formula; space group; system; method; remark; substitutional energy [eV]
cubic AlAuFeMn; F-43m; Cu on the Au site, 1 in every 8 substituted; DFT (r2SCAN); doubtful: it includes the strain energy of another functional's geometry; 0.40